First-principles data

We ran r2SCAN on tetragonal LuPd2Ga2 (I4/mmm, tetragonal) and found that its density of states within about 0.2 eV of the Fermi energy is 0.547 states/eV per atom, its ħω_p (directional average) is 5.100 eV, its intraband plasma frequency ωp (E ∥ ab) is 4.798 eV, its unscreened plasma frequency along c is 5.655 eV, its directionally averaged resistivity–mean free path product is 12.12 10⁻¹⁶ Ω m² and its ρλ perpendicular to the c-axis is 11.85 10⁻¹⁶ Ω m². When MnFe2Ni (I4/mmm) (-1% biaxial strain in the (001) plane) is calculated with PBEsol (remark: doubtful), the density of states within about 0.2 eV of the Fermi energy is 0.913 states/eV per atom, the mean magnitude of the group velocity on the Fermi surface is 2.772 10⁵ m/s, the spin polarization around the Fermi energy is -23.57 %, the maximum atom-resolved spin moment is 2.235 μB, the E_strain is 2.514 meV/atom and the average in-plane normal stress (+ tensile, − compressive) is -3.982 GPa. When trigonal HfTaGaC (P-3m1, trigonal) (+1% biaxial strain in the (11-20) plane, other dimensions held) is calculated with rev-vdW-DF2, the density of states within about 0.2 eV of the Fermi energy is 0.288 states/eV per atom. When monoclinic Cu5Au (C2/m, monoclinic) is calculated with HSE06, the density of states within about 0.2 eV of the Fermi energy is 0.225 states/eV per atom. We ran PBEsol on CsCl-type TiAl and found that its density of states within about 0.2 eV of the Fermi energy is 1.174 states/eV per atom and its mean magnitude of the group velocity on the Fermi surface is 2.703 10⁵ m/s. When hexagonal Pd2InAl (P63/mmc, hexagonal) is calculated with LDA, the density of states within about 0.2 eV of the Fermi energy is 0.308 states/eV per atom and the energy relative to the P4/mmm phase is 44.59 meV/atom. When tetragonal Sc3In2Al (P4/mmm, tetragonal) is calculated with AM05, the density of states within about 0.2 eV of the Fermi energy is 0.867 states/eV per atom. We ran SCAN on tetragonal TiTaCu (P4/nmm, tetragonal) (on the lattice of TiWCu) and found that its density of states within about 0.2 eV of the Fermi energy is 0.839 states/eV per atom.